DFT results

We ran rev-vdW-DF2 on the band of the symmetric N-H stretch of hydrogen-bonded NH2 bonded to Si (6 modes per cell) at the reacting site before the step N-H* + HfCl4 → N-HfCl3* + HCl on (10-10) face of beta-Si3N4 carrying 4.5 NH2 sites and 4.5 NH sites per nm² (supercell cross-section 1.3 nm²) and found that its mean length of the stretching bonds is 1.027 Å.
When Mg replacing Hf neighboring W replacing Hf in baddeleyite-type HfO2 (charge +1, spin 1/2, about C1 symmetry, nucleus: Hf with 7 O at 2.03 to 2.21 Å, 2.17 Å from the atom with the most spin) is calculated with hybrid DFT (HSE06) (remark: this charge is never the stable one), the net spin on the atom (in its Voronoi cell) is -0.011 electrons, the net s spin on the atom (in its PAW sphere) is -0.001 electrons, the net p spin on the atom (in its PAW sphere) is -0.001 electrons and the net d spin on the atom (in its PAW sphere) is -0.012 electrons.
We ran PBEsol on HSE06 geometries on Ge replacing Si neighboring Sn replacing Si in quartz (SiO2) [No. 154] (charge -1, spin 1/2, about C1 symmetry, nucleus: Ge with 4 O at 1.71 to 1.75 Å, part of the defect, 3.0 Å from the atom with the most spin) (remark: a lower, rearranged state exists) and found that its quadrupole coupling eQVzz/h of ⁷³Ge is 35.9 MHz and its net spin on the atom (in its Voronoi cell) is 0.019 electrons.
When a Zn atom (bonded to 4 O; 1.85 Å from the defect) at an O vacancy (charge +2; the missing O was bonded to 4 Zn; nearest metals Zn at 1.9 Å, Zn at 1.9 Å, Zn at 2.1 Å, Zn at 2.3 Å and Zn at 3.4 Å) in amorphous In-Zn oxide (In:Zn = 1:5) is calculated with DFT (r2SCAN) (remark: not checked against measurements; a learned potential made the glass; includes a lasting rearrangement of the glass; without the cell's charged background, about 0.2 eV higher per unit of positive charge; with the core hole its sign may differ), the initial-state Zn 1s binding-energy shift (relative to its element's mean in the defect-free film) is 0.45 eV and the initial-state Zn 1s binding-energy shift (relative to the same atom without the defect) is 0.53 eV.
When the band of the umbrella of CH3 bonded to Al (one mode per cell) at the reacting site before the step AlMe2* → AlMe* + Me* (earlier: AlMe3 monomer dissociates at its bond to Me) on uncovered (0001) face of ruthenium (supercell cross-section 1.0 nm²) is calculated with DFT (PBEsol) (remark: not checked against measurements; one Me had left the Al atom beforehand, which the equation doesn't show; other bonds also changed, which the equation doesn't show), the infrared intensity (per cell, field normal to the surface) is 9.6 km/mol.
When the band of the Si-H stretch of SiH bonded to three Si (2 modes per cell) at the reacting site after the step Br* + H* → HBr(g) (at two bonded surface atoms (Ge-Br and Ge-H)) on otherwise H-passivated (110) surface of Si (supercell cross-section 1.3 nm²) is calculated with r²SCAN+rVV10 (remark: the product may have lower forms), the mean length of the stretching bonds is 1.496 Å and the Cartesian force constant between the bond's two atoms (along the bond) is 15.7 eV/Å².
We ran DFT (r2SCAN) on a Zn atom (bonded to 4 O; 3.82 Å from the defect) at interstitial H (charge -1; as a hydroxyl; nearest metals Ga at 2.3 Å, Zn at 2.5 Å, Zn at 3.0 Å, In at 3.2 Å and Zn at 3.4 Å) in a-InGaZnO (In:Ga:Zn = 1:3:2) (remark: such values missed their lab check; a learned potential made the glass; metals trap two of the electrons, and in HSE06 such forms are almost never as stable as charge +1) and found that its quadrupole coupling C_Q of ⁶⁷Zn is -17.2 MHz and its field-gradient asymmetry η is 0.62.
When an adsorbed H atom on Si-terminated tetragonal WSi2(112) in the presence of preadsorbed N (9.6 atoms nm⁻²) (cell cross-section 1.24 nm^2) is calculated with RPBE//rev-vdW-DF2 (remark: the same calculation in rev-vdW-DF2 missed its lab check on clean surfaces; the surface itself rearranges; the layer has a lower arrangement that the search missed; may include a further rebuilding of the surface), the formation energy (against H2(g)) is -1.22 eV and the change in adsorption energy from the clean surface (positive if weaker) is -0.70 eV.